When NiSrTeO6 (No. 146) (element: Li) is calculated with derived from the filling of voids (a learned potential's choice of filling), the theoretical specific capacity for lithium insertion is 71 mAh/g.